First-principles data

HSE predicts that the (10-12) surface of CsTa3O6(SeO3)2 (space group P-3m1) (O termination above O and Se, from the bulk band edges) has an electron affinity (EA) of 4.4 eV.